Calculations on ScGaN2 (space group P3m1) with PBEsol yield a lowest optical phonon at the zone centre (negative if imaginary) of 145.8 cm⁻¹.
With r2SCAN, we obtain for monoclinic La$_6$AsP$_3$Se$_2$ (space group C2) (+2.4% biaxial strain parallel to (100), zero out-of-plane strain) a lowest optical phonon at the zone centre (negative if imaginary) of 86.33 cm⁻¹.
Calculations on Sr2IrH5 (space group I4mm) (+3.6% uniaxial strain along [001], other dimensions held) with PBEsol yield a lowest optical phonon at the zone centre (negative if imaginary) of 107.1 cm⁻¹.
With HSE06+D3, we obtain for orthorhombic Sb2Se3 (space group Pnma) (+1% uniaxial strain along [001]) a lowest optical phonon at the zone centre (negative if imaginary) of 15.47 cm⁻¹.